DFT results

When a neutral Al monovacancy (next to 1 As and 3 P) in GaAl3P3As (space group Cm) (supercell size: 32 atoms) is calculated with HSE06, the theoretical widest gap near the Fermi level is 1.903 eV and the theoretical gap between filled and empty levels is 0.000 eV.
We ran HSE06 on CdGeN2 (space group I-42d) and found that its lattice constant a is 4.901 Å, its lattice constant c is 8.656 Å, its density is 6.808 g/cm³, its mean distance to the nearest neighbour is 1.961 Å and its shortest distance between two atoms is 1.861 Å.
When the (100) face of Hg2Zn3S4Se (space group I-4m2) (7.9 Å thin film) is calculated with r²SCAN+D3(BJ)-ATM+SOC (remark: doubtful: it includes the strain energy of another functional's geometry), the surface energy is 0.47 J/m².
When a neutral interstitial O atom in Ru5CuAl6 (space group Immm) (supercell size: 24 atoms) is calculated with HSE06, the density of states within about 0.4 eV of the Fermi level is 0.246 states/eV per atom.